{"formula": "C2 Ta2 V1", "case": "film with its surfaces parallel to the (112̄0) planes, thickness ≈ 9 Å, indices referred to the ordered cell", "xc": "GGA-PBEsol", "length of lattice vector a [angstrom]": 5.310, "b [angstrom]": 7.387, "⟨dNN⟩ [angstrom]": 2.058, "vertical height h between the lowest and highest atoms [angstrom]": 7.646}
{"formula": "HP3-SiS₂", "case": "Bi-on-Si substitution (Bi(Si)), substitution level 1/16", "xc": "r²SCAN", "length of lattice vector a [angstrom]": 5.612, "c lattice constant [angstrom]": 8.770, "average distance from the dopant site to its 4 nearest neighbors [angstrom]": 2.586, "ΔV_atom/V_atom [%]": 2.980}